Q: What does HSE give for Sc2OS2 in P4/nmm (+3.6% biaxial strain in the (001) plane)?
A: The theoretical smallest direct gap is 1.071 eV.

Q: What does LDA give for PtPd₃Fe₄ in I4/mmm (ferromagnetic)?
A: The density of states within about 0.4 eV of the Fermi level is 0.838 states/eV per atom, the spin polarisation near the Fermi level is -41.78 % and the largest spin moment on one atom is 2.810 μB.

Task: estimate the SevenNet-l3i5 (machine-learned potential) result for Al₂Ga₂S₅Se in C2 (+0.75% (001) biaxial strain).
Answer: volume 19 Å³/atom

Q: What does HSE give for In2PAs in P-3m1 (P-3m1 order with 25% unlike pairs)?
A: The theoretical band gap is 0.0 eV.

Task: estimate the r²SCAN result for Si₂CGe in Cm (+0.75% (001) biaxial strain).
Answer: longest distance from Si to its first shell of neighbours 2.327 Å and strain normal to the (001) plane -0.383 %

Q: What does mBEEF give for CaWS₄ in P2/c?
A: The hole mass (harmonic mean over directions) is 0.676 m_e.

Q: What does HSE give for Li₅PS in P4/mmm?
A: The theoretical band gap is 2.1 eV.

Q: What does MS2 give for Ba₂TiRuO₆ in P4/mmm?
A: The density of states within about 0.2 eV of the Fermi level is 0.416 states/eV per atom.

Task: estimate the PET-OMat-S (machine-learned potential) result for Ru₄Ni₃ in I4/mmm.
Answer: formation energy 0.1 eV/atom

Task: estimate the GGA-PBEsol result for Ni3Cu3Ga2 in Pmmm (remark: without LO-TO splitting).
Answer: highest zone-center phonon frequency 272 cm-1

Q: What does PET-MAD-S 1.6 (machine-learned potential) give for SrWF₆ in Fm3̄m (initially in the Fm-3m phase)?
A: The bulk modulus is 52 GPa.

Q: What does GGA-PBEsol give for B₄P₃Bi in I4̄2m (remark: doubtful)?
A: The static dielectric constant is 12.